Compound & System & Functional & Remark & Result \\
\hline
clean m-ZrO2(-111) & Mo atom (bonded to O and 4 Cl, and to O of the surface) of intact adsorbed MoOCl4, adsorption density 0.75 nm⁻² & r2SCAN ΔSCF on r2SCAN+rVV10 geometries & not checked against measurements; partly dissociated, with a bond stretched by over 18%; less sure for a transition metal in a compound & initial-state part of the Mo 3d5/2 shift (relative to Mo bonded to O and 4 Cl in gaseous MoOCl4) -0.88 eV \\
bare In0.5Ga0.5As(110) surface & Mo atom (bonded to 2 O and 2 Cl, and to As of the surface) of intact adsorbed MoO2Cl2, adsorption density 0.69 nm⁻² & r2SCAN ΔSCF on r2SCAN+rVV10 geometries & not checked against measurements; the alloy is an ordered stand-in; less sure for a transition metal in a compound & initial-state part of the Mo 3d5/2 shift (relative to Mo bonded to 2 O and 2 Cl in gaseous MoO2Cl2) -0.35 eV \\